Computed values

At the r²SCAN level, La7YO12 [Pm] (at 6 GPa) shows a volume of 14.7 Å³/atom.
At the OFR2 level, InSb [Cmcm] shows an electronic density of states near the Fermi level (within about 0.4 eV) of 0.391 states/eV per atom and a ΔE relative to C2/m of -165.3 meV atom⁻¹.
At the GGA-PBEsol level, HfTiRh6In4 [Amm2] shows an electronic density of states near the Fermi level (within about 0.4 eV) of 0.477 states/eV per atom.
At the SevenNet-l3i5 (machine-learned potential) level, Ge10Sn3SiC2 [Cm] (+3.6% uniaxial strain along [010], other dimensions held) shows a strain-induced change in total energy of 7.990 meV atom⁻¹ and a uniaxial stress (tension positive) of 3.130 GPa.
At the GGA-PBEsol level, Mg3La2O6 [R3m] (remark: doubtful: the cell is unstable against strain in DFT) shows a bulk modulus of 104 GPa.
According to GGA-PBEsol, Cr2As [Fm-3m] (remark: not the ground state) has a calculated density of 6.754 g cm⁻³, an average nearest-neighbor distance of 2.426 Å, an a-axis lattice constant of 5.604 Å and an average distance from the As site to its 6 nearest neighbors of 2.426 Å. In the lab, Cr2As (P4/nmm) shows a density of 7.04 g/cm³.
At the GGA-PBEsol level, HgMn2GeO6 [R3] shows a largest local magnetic moment (spin contribution) of 4.236 μB.
At the HSE level, Zr3O [P6322] (+1% biaxial strain in the (0001) plane) shows an electronic density of states near the Fermi level (within about 0.2 eV) of 0.430 states/eV per atom.